Calculated properties

compound  symmetry  functional  result
SrCa(CO$_3$)$_2$  Pmc2$_1$, #26  G0W0@r²SCAN (with r²SCAN's spin-orbit coupling added)  calculated spin-orbit-corrected G0W0 minimum direct gap 8.40 eV; calculated energy difference between the lowest direct and fundamental quasiparticle gaps (G₀W₀ including spin–orbit coupling) 0.09 eV
Ag8Ga7AlO16  R-3m  HSE06 hybrid DFT  mass density 7.12 g/cc; signed distance to the hull of all other phases (positive above) 3 meV/atom
Au2SnTeS2  Imm2  HSE06 hybrid DFT  calculated E$_g$ (direct) 1.02 eV; calculated electronic band gap E$_g$ with SOC included 0.86 eV
Nd$_{10}$In$_3$Te$_3$  P$\bar{6}$2m, #189  r²SCAN+rVV10  heat of formation -0.91 eV atom⁻¹